When Mg$_{3}$B$_{4}$O in R$\bar{3}$m is calculated with PBEsol, the electron-phonon resistivity at 300 K is 15 uOhm cm.
When GaRbSb$_{4}$ in Pnma (temperature: 300) is calculated with derived from AMSET without the carriers' screening of phonons (r2SCAN's bands fitted to HSE06's, with spin-orbit coupling), and from the phonons' Boltzmann equation (r2SCAN+rVV10), the peak p-type ZT at 300 K with the calculated lattice thermal conductivity is 0.11.
When CsCl-type InLa (spin-orbit: if heavy) is calculated with isotropic Eliashberg theory in r2SCAN, the isotropic Eliashberg T$_{c}$ is 0.0 K.
When Ir$_{8}$V$_{3}$NbSc$_{4}$Sb$_{8}$ in P$\bar{4}$ is calculated with r²SCAN, the G is 69 GPa and the Young's modulus (Y) is 182 GPa.
We ran r2SCAN+rVV10 on the (102) surface of Rb2BrCl5 in Pmc21 and found that its surface energy per unit area is 0.2 J/m².
We ran evGW0 on Al$_{2}$BeGeN$_{4}$ in Pmn2$_{1}$ and found that its calculated band gap E$_{g}$ is 6.1 eV.
We ran r²SCAN on MnRe$_{3}$ in P6$_{3}$/mmc and found that its energy gain of noncollinear order over the lowest collinear state is 0.0 meV per magnetic atom, its energy gain of noncollinear order at fixed geometry is 0.0 meV per magnetic atom, its noncoplanar stabilization energy relative to the most stable coplanar or collinear spin configuration is 0.0 meV per magnetic atom, its energy gain of the lowest magnetic state found (collinear or noncollinear) over the trial's own order is 0.0 meV per magnetic atom, its net magnetisation per magnetic atom with non-collinear spins allowed is 0.00 μ_B and its μ₀M (noncollinearity allowed) is 0.00 T.
When Zr3V3O in Fd-3m is calculated with r²SCAN, the D$_{calc}$ is 6.58 g/cm^3, the formation energy ΔE$_{cp}$ relative to the most competing phases is 7 meV per atom, the cohesion energy is 5.71 eV atom⁻¹ and the total density of states (TDOS) at E$_{F}$ is 0.70 per eV per atom.
When Mo$_{2}$HfO$_{8}$ in R$\bar{3}$m is calculated with r2SCAN+rVV10, the magnetization M is 0.0 μB/atom.
When the (001) face of SnHfS$_{3}$ in Pnma is calculated with r2SCAN+rVV10, the surface energy per unit area is 0.2 J/m².
When Sn$_{2}$TeSe in P2$_{1}$/m (temperature: 900, carriers: electrons, doping: 19) is calculated with strained cells' stresses (r2SCAN+rVV10), the longitudinal elastic stiffness given to AMSET is 51 GPa.
We ran r²SCAN on MgSc$_{2}$B$_{6}$ in Pmma and found that its D$_{calc}$ is 3.34 g/cm^3, its formation energy ΔE$_{cp}$ relative to the most competing phases is 4 meV per atom, its cohesion energy is 5.88 eV atom⁻¹ and its total density of states (TDOS) at E$_{F}$ is 0.26 per eV per atom.
When Ba3GeO in Pnma is calculated with r²SCAN, the bulk modulus is 40 GPa.
We ran Boltzmann equation in PET-MAD, on a structure that the potential relaxed and DFT didn't on PtSiS in Pmn2$_{1}$ (temperature: 300) and found that its MLIP-BTE ⟨κ$_{lat}$⟩ at 300 K is 30.41 W/(m K), its BTE-calculated κ$_{latt}$ in the direction of easiest heat flow at 300 K (ML interatomic potential) is 36.37 W/(m K), its MLIP-BTE phonon thermal conductivity at 300 K, minimised over all directions is 20.38 W/(m K), its κ$_{L}$ anisotropy (max/min) at 300 K from the phonon BTE with an ML potential is 1.78, its directionally averaged lattice thermal conductivity κ$_{L}$ of the isotopically pure crystal at 300 K from the phonon BTE with an ML potential is 30.99 W/(m K) and its mean frequency-normalised phonon linewidth at 300 K from MLIP-based Boltzmann transport is 0.38 %.
We ran strained cells' levels (r2SCAN, without spin-orbit coupling) on Cd$_{2}$BiSbI$_{4}$ in R3m (temperature: 600, bands: hse06, carriers: electrons, doping: 19) and found that its deformation potential constant E$_{1}$ for electrons is 1.4 eV.
We ran r2SCAN+rVV10 on La$_{4}$O in Pm$\bar{3}$m and found that its magnetization M is 0.1 μB/atom.